DFT results

With DFT (r2SCAN), we obtain for SrO₂ (strontium peroxide) [Immm] a magnetic moment of 0.00 μB per atom.
Calculations on ordered Mg₀.₂₅Cd₀.₇₅Te [P4̄3m] with r2SCAN+rVV10 yield a magnetic moment of 0.00 μB per atom.
With DFT (r2SCAN), we obtain for Al₂C₃CaSi [Pnma] a magnetic moment of 0.00 μB per atom.
Calculations on ZrTiGe2N5 [P21/m] with DFT (r2SCAN) yield a magnetic moment of 0.00 μB per atom.
Calculations on InRuO₄ (indium ruthenium oxide) [Pnc2] with DFT (r2SCAN) yield a magnetic moment of 0.00 μB per atom.
With r2SCAN+rVV10, we obtain for ordered Mg₀.₅Zn₀.₅Sb [P4/nmm] a magnetic moment of 0.00 μB per atom.
Calculations on MgB4N4 [P-3m1] with DFT (r2SCAN) yield a magnetic moment of 0.00 μB per atom.
With r2SCAN+rVV10, we obtain for GeSeS [R-3m] a magnetic moment of 0.00 μB per atom.
With vdW-DF-cx, we obtain for TaSe (tantalum selenide) [R3̄m] a magnetic moment of 0.00 μB per atom.
With r2SCAN+U, we obtain for SrMn₃O₄ (strontium manganese oxide) [P2₁] a magnetic moment of 0.00 μB per atom.
Calculations on Sb2SiTe5 [P1] with r2SCAN+rVV10 yield a magnetic moment of 0.00 μB per atom.
Calculations on Pt₃Se₂ (platinum selenide) [P2₁/m] with r2SCAN+rVV10 yield a magnetic moment of 0.00 μB per atom.